PET-OMat-S (machine-learned potential) predicts that the (010) surface of La6SbBi5 (C2/m) (6.9 Å film) has a specific surface energy of 0.83 J/m^2.
HSE12s predicts that Ga3Mo3B (Imm2, #44) has a density of states within about 0.4 eV of the Fermi energy of 0.562 states/eV per atom.
HISS predicts that Mn substituting for Ni in NiGa5 (I4/mcm) (1 in 4) (remark: doubtful) has a density of states within about 0.4 eV of the Fermi energy of 0.228 states/eV per atom.
vdW-DF3-opt1 gives the (100) surface of CaAg2Zn2 (I4/mmm) (8.2 Å film) (remark: doubtful) a density of states within about 0.2 eV of the Fermi energy of 0.470 states/eV per atom.
DFT (LDA) gives Ga at the Ge position (next to 4 Ni, 4 Pd and 1 Ti) in Ni2PdTiGe2 (P4mm, #99) (1 in 8) a density of states within about 0.4 eV of the Fermi energy of 0.930 states/eV per atom, a cell spin magnetic moment of 0.004 Bohr magnetons and a max. atomic spin moment ms of 0.000 Bohr magnetons.
HISS predicts that the (0 1 0) surface plane of TiZr2GeO8 (Imm2, #44) (9.9 Å film) has a theoretical energy gap of 4.25 eV.
MACE-MPA-0 (machine-learned potential) predicts that Ni2Rh8RuFe (Cm, #8) has a compression modulus of 248 GPa.
DFT (PBEsol) gives Cr21VNb2 (C2/m, #12) a ΔEf of 0.03 eV per atom.
DFT (r2SCAN) predicts that BeHg2PbS4 (P-42m) (remark: doubtful: the cell and its end members may not have kept one structure) has a mixing enthalpy with respect to P-43m BeHg3S4 and P-43m BePb3S4 of 16.53 meV/atom.
SevenNet-0 (machine-learned potential) gives P substituting for O (6-fold site) in Ca6TaO8 (I4/mmm) (1 in 16) an energy of substitution of 4.61 eV.
TM predicts that Rh8RuOs (P2/m, #10) has a ΔEf of 0.02 eV per atom.
HISS+SOC predicts that the (11-20) surface plane of PbGeTeO6 (P312, #149) (10.2 Å film) has a CBM depth below vacuum of 3.95 eV.